DFT results

1. CdHgS2 in R3m, at 4.5 GPa: HISS computed band gap 1.57 eV
2. orthorhombic HfAg₂BaSe₄ in I222: r²SCAN static permittivity 13.7
3. Y2Fe2Ga in Immm, on the lattice of Y2Ru2Ga: r²SCAN density of states within about 0.2 eV of the Fermi level 0.740 states/eV per atom, spin polarisation near the Fermi level -38.67 %, largest spin moment on one atom 2.609 μB
4. tetragonal Co₂WVSb₂ in P4̄m2: GGA-PBEsol density of states within about 0.2 eV of the Fermi level 1.030 states/eV per atom, spin polarisation near the Fermi level 81.48 %, largest spin moment on one atom 1.963 μB
5. cubic AlIrBe₄ in F4̄3m: GGA-PBEsol mean electron mass 0.21 electron masses
6. orthorhombic Al₅Hf in Cmmm: HSE (remark: without LO-TO splitting) top optical phonon 325 cm⁻¹
7. tetragonal ZnCd₃Se₄ in I4̄2m: MS-B86bl energy of formation -0.58 eV per atom
8. cubic aluminum antimonide: TASK computed band gap 2.15 eV [observed: band gap 1.6 eV (sphalerite, 298 K)]
9. L12 NbCo3 in Pm-3m: PBEsol+DMFT largest lasting moment of a d shell in the paramagnet 0.233 μB, largest instantaneous moment of a d shell 1.729 μB, mass enhancement of the quasiparticles 1.509
10. tetragonal SnGdN in P4/nmm: mBEEF computed band gap 0.00 eV
11. Pb2HgSTe2 in Imm2: revTPSS (remark: doubtful: it includes the strain energy of another functional's geometry) energy of formation -0.23 eV per atom
12. monoclinic In₂Al₂PAs₃ in C2/m, (001)-plane biaxial strain: +1.2%: CHGNet 0.3.0 (machine-learned potential) volume 22.1 Å³ per atom
13. monoclinic Zn₅S₃Te₂ in C2, uniaxial strain ∥ [010]: -3%: PET-OMat-S (machine-learned potential) energy relative to the unstrained cell 3.070 meV/atom, uniaxial stress, positive in tension -1.360 GPa
14. Cu2Ga2Se3S in C2: HSEsol hole mass (harmonic mean over directions) 0.317 m_e, shear modulus (Hill average) 34.47 GPa, Young's modulus (Hill average) 89.95 GPa, highest zone-centre vibration of the computed cell 346.5 cm⁻¹, energy of mixing from CuGaSe2 and CuGaS2 in the I-42d structure 4.145 meV/atom, Poisson's ratio (Hill average) 0.304
15. θ-tantalum nitride in P6̄m2, (101̄0)-plane biaxial strain: -1.5%: HSE energy relative to the unstrained cell 13.41 meV/atom, mean in-plane stress, positive in tension -13.82 GPa
16. monoclinic Ca₅Sr₃As₄ in C2: GGA-PBEsol lowest optical phonon at the zone centre (negative if imaginary) 21.16 cm⁻¹
17. orthorhombic Al₃PtWTi in Amm2: PBEsol+DMFT largest lasting moment of a d shell in the paramagnet 0.090 μB, largest instantaneous moment of a d shell 1.603 μB, mass enhancement of the quasiparticles 1.077
18. rhombohedral GaOsCl₆ in R3̄m: HSE12 (remark: not the ground state) largest spin moment on one atom 0.871 μB
19. rhombohedral SnRaF₆ in R3̄, at 3 gigapascals: HSE computed smallest direct gap 7.840 eV
20. tetragonal Li₂KBN₂ in I4/mmm: GGA-PBEsol hole mass (harmonic mean over directions) 1.232 m_e, shear modulus (Hill average) 29.04 GPa, Young's modulus (Hill average) 74.88 GPa, elastic constant C11 98.13 GPa, elastic constant C12 46.51 GPa
21. rhombohedral Al₃MoSc₂ in R3̄m: GGA-PBEsol density of states within about 0.4 eV of the Fermi level 0.745 states/eV per atom, shear modulus (Hill average) 68.97 GPa, Young's modulus (Hill average) 171.5 GPa, elastic constant C11 187.9 GPa, elastic constant C12 60.69 GPa, elastic constant C13 70.73 GPa
22. rhombohedral CdPb₄S₅ in R3̄m: HSE volume 25.2 Å³ per atom
23. hexagonal GaTi₄O₂S in P6̄m2: r2SCAN+rVV10 density of states within about 0.2 eV of the Fermi level 0.653 states/eV per atom
24. trigonal strontium zinc oxide in P3₁21: BEEF-vdW bulk modulus 88 GPa
25. trigonal AlRb₂F₆ in P3̄m1: GGA-PBEsol elastic constant C33 33.25 GPa, elastic constant C44 10.31 GPa, Poisson's ratio (Hill average) 0.311, longitudinal speed of sound in a polycrystal 3.314 km/s, transverse speed of sound in a polycrystal 1.737 km/s, elastic Debye temperature 231.8 K
26. rhombohedral AlBiF₆ in R3̄, at 16 gigapascals: GGA-PBEsol lowest optical phonon at the zone centre (negative if imaginary) 75.57 cm⁻¹
27. monoclinic CdSnPb₂Se₄ in Pm: r²SCAN energy of formation -0.53 eV per atom
28. CmCo2 in Fd-3m: GGA-PBEsol (remark: not the ground state) lowest optical phonon at the zone centre (negative if imaginary) 106.2 cm⁻¹
29. RuAl2 in Fddd, +1.5% uniaxial strain along [010]: HSE longest distance from Al to its first shell of neighbours 2.771 Å, mean transverse strain -0.244 %
30. YHfPt4Al2 in P-6m2: PET-OMat-S (machine-learned potential) lowest optical phonon at the zone centre (negative if imaginary) 61.30 cm⁻¹
31. SrCaPt2Ge2Si4 in Amm2: r2SCAN-L energy of formation -0.55 eV per atom
32. HgCdTe2 in Pmc21: B3LYP computed band gap 0.94 eV